Calculated properties

1. clean Cu(111) surface, HfCl4 adsorbed on a full inhibitor layer of phenol (bound by phenol → C6H5O* + ½ H2; 4.7 per nm²), less one molecule per cell,, 1.48 nm² supercell: rev-vdW-DF2//r2SCAN+rVV10 (remark: not checked against measurements; the inhibitors move aside, over an unknown barrier) E_ads of the molecule (negative = bound) -0.44 eV
2. Si(100)-(2×1) with H-Si-Si-H dimers versus OH-terminated amorphous SiO2 (4.1 groups/nm²), initial uptake of bis(2,4-dimethylpentadienyl)ruthenium with no inhibitor, under 10 Pa of precursor: transition-state theory on r2SCAN+rVV10 (no better than guessing on published processes) (remark: this method missed its lab check on sticking probabilities; first steps on ideal surfaces, not a film's selectivity; one patch of a glass that a learned potential made; the slab has a lower form; this approach missed its lab check on selectivity; uptake on H-terminated Si may be too low; uptake on SiO2 is rough) log10 relative uptake rate (H-terminated Si vs. SiO2, 150 °C) -4.1, log10 relative uptake rate (H-terminated Si vs. SiO2, 250 °C) -4.1, log10 relative uptake rate (H-terminated Si vs. SiO2, 350 °C) -3.4
3. clean Mo(110) surface, diethylzinc adsorbed on a full inhibitor layer of butanethiol (bound by BuSH → C4H9S* + ½ H2; 5.9 per nm²), less one molecule per cell,, 1.54 nm² supercell: rev-vdW-DF2//r2SCAN+rVV10 (remark: not checked against measurements) E_ads of the molecule (negative = bound) -0.35 eV
4. amorphous Si3N4 with 4.3 F and 4.3 NH per nm², bis(ethylcyclopentadienyl)ruthenium adsorbed, 1.16 nm² cell: transition-state theory on r2SCAN+rVV10 (remark: not checked against measurements; crowded by its periodic images; one patch of a glass that a learned potential made; the slab has a lower form) Arrhenius activation energy of molecular desorption at 250 °C 0.76 eV, log10 of the pre-exponential factor for molecular desorption in s⁻¹ at 250 °C 17.3, common logarithm of k_des in s⁻¹ for the molecularly adsorbed species leaving intact at 150 °C 8.2, common logarithm of k_des in s⁻¹ for the molecularly adsorbed species leaving intact at 250 °C 10.0, common logarithm of k_des in s⁻¹ for the molecularly adsorbed species leaving intact at 350 °C 11.1, common logarithm of k_des in s⁻¹ for the molecularly adsorbed species leaving intact at 450 °C 12.0
5. clean Co(0001) surface, reaction CoCp2 → Co(C5H5)* + C5H5* (CoCp2 = bis(cyclopentadienyl)cobalt) at a full inhibitor layer of butanethiol (bound by BuSH → C4H9S* + ½ H2; 6.1 per nm²), 1.47 nm² supercell: rev-vdW-DF2//r2SCAN+rVV10 (remark: not checked against measurements; a surface atom is drawn up, over an unknown barrier; from a constrained structure, not a true saddle; its electronic state is in doubt) activation barrier from the adsorbed state 4.95 eV
6. model Ru native oxide: disordered RuO2 overlayer on Ru(0001), 3.8 OH per nm², reaction RuCpEt(CO)2 → RuC7H5O2* + C2H5* (RuCpEt(CO)2 = dicarbonyl(cyclopentadienyl)(ethyl)ruthenium), 1.57 nm² supercell: r2SCAN+rVV10 (remark: this method missed its lab check on barriers; one patch of a glass that a learned potential made) activation barrier from the adsorbed state 1.41 eV, apparent barrier (transition state vs. separated reactants) 0.28 eV
7. bare a-HfO2, tetrakis(dimethylamido)hafnium adsorbed on a full inhibitor layer of (dimethylamino)trimethylsilane (bound by SiMe3(NMe2) → SiC3H9* + C2H6N*; 0.8 per nm²), 1.19 nm² supercell: r2SCAN+rVV10 (remark: one patch of a glass that a learned potential made) closest approach of the molecule's N to any surface Hf atom 2.37 Å, closest approach of the molecule's Hf to any surface O atom 2.21 Å, vertical position of the precursor's Hf atom relative to the topmost non-hydrogen atom of the unperturbed layer, positive above -1.4 Å, net charge of the adsorbed molecule by Bader charge analysis 0.11 e
8. amorphous SiO2 with 4.1 OH per nm², TiBr4 adsorbed on a full inhibitor layer of (dimethylamino)trimethylsilane (bound by SiMe3(NMe2) + H* → SiC3H9* + C2H7N; 2.8 per nm²), 1.45 nm² cell, gas at 10 Pa: transition-state theory on ωB97M-V//r2SCAN+rVV10 (remark: not checked against measurements; one patch of a glass that a learned potential made; the slab has a lower form; with estimated vibrations) common logarithm of the fraction of sites occupied by the intact molecule at equilibrium at 400 °C, disregarding reactions -9.6
9. bare W(110), reaction [C8H17S]* + HfCp(NMe2)3 → NMe2* + [C8H17S]Hf(C5H5)(NMe2)2 (HfCp(NMe2)3 = (cyclopentadienyl)tris(dimethylamido)hafnium) at a full inhibitor layer of 1-octanethiol (bound by OctSH → C8H17S* + ½ H2; 6.1 per nm²), 1.48 nm² cell, gas at 10 Pa: transition-state theory on rev-vdW-DF2//r2SCAN+rVV10 (remark: not checked against measurements; an inhibitor lifts off the surface, over an unknown barrier; from a constrained structure, not a true saddle; the final products' energy is unknown; with estimated vibrations) log10 of the site-normalized net reaction rate in s⁻¹ at 150 °C, with competing channels neglected -129.0, log10 of the site-normalized net reaction rate in s⁻¹ at 250 °C, with competing channels neglected -105.7, log10 of the site-normalized net reaction rate in s⁻¹ at 350 °C, with competing channels neglected -89.9
10. bare (100) face of TiN, reaction Ru(EtCp)2 → C14H17Ru* + H* (by C-H scission, on the surface's metal atoms; Ru(EtCp)2 = bis(ethylcyclopentadienyl)ruthenium) at a full inhibitor layer of pentanenitrile (bound by BuCN → C5H8N* + ½ H2; 2.8 per nm²), less one molecule per cell,, surface cell area 1.78 nm², p = 10 Pa: transition-state theory on r2SCAN+rVV10 (remark: not checked against measurements; assumes that the H is carried off; its electronic state is in doubt; no saddle was found; other bonds change too; the products lie above the transition state; with estimated vibrations) log10 of the site-normalized net reaction rate in s⁻¹ at 150 °C, with competing channels neglected -4.2, log10 of the site-normalized net reaction rate in s⁻¹ at 250 °C, with competing channels neglected -2.5, log10 of the site-normalized net reaction rate in s⁻¹ at 350 °C, with competing channels neglected -2.2
11. clean Ir(111) surface, reaction Ru(tmm)(CO)3 → C7H5O3Ru* + H* (by C-H scission; Ru(tmm)(CO)3 = tricarbonyl(trimethylenemethane)ruthenium) at a full inhibitor layer of (dimethylamino)trimethylsilane (bound by SiMe3(NMe2) → SiC5H14N* + ½ H2; 1.9 per nm²), less one molecule per cell,, surface cell area 1.59 nm², p = 10 Pa: transition-state theory on optB88-vdW//r2SCAN+rVV10 (remark: not checked against measurements; other bonds change too; with estimated vibrations) base-10 logarithm of the reverse rate coefficient in s⁻¹ at 250 °C 10.1, log10 of the reaction probability at 250 °C 0.0
12. native cobalt oxide, modelled as wurtzite CoO(0001) with 5.7 bridging OH/nm², reaction C4H9O3P* + H* → C4H10 + O3P* at a full inhibitor layer of butylphosphonic acid (bound by BuPO3H2 → PC4H10O3* + H*; 2.8 per nm²), 1.40 nm² supercell: transition-state theory on rev-vdW-DF2//r2SCAN+rVV10 (remark: r2SCAN+rVV10 missed its lab check on layers' densities and losses; a product that is written as adsorbed lies loose; other bonds change too; this method nearly closes the oxide's gap) base-10 logarithm of the reverse rate coefficient in s⁻¹ at 250 °C -3.2, −kB d ln k_des/d(1/T) of the gaseous product at 250 °C 0.34 eV, log10[k_des(product) (s⁻¹)] at 250 °C 12.9